Q: What does AM05 give for Sn incorporated on the In sublattice (site 1 of 2) in AlIn₂P₃ [C222₁, orthorhombic] (1 in 8)?
A: The calculated largest energy gap near the Fermi level is 0.878 eV and the calculated E_LUMO − E_HOMO is 0.000 eV.

Q: What does DFT (PBEsol) give for CoBaP₂O₇ [P1̄, triclinic] (remark: doubtful)?
A: The calculated largest energy gap near the Fermi level is 0.546 eV.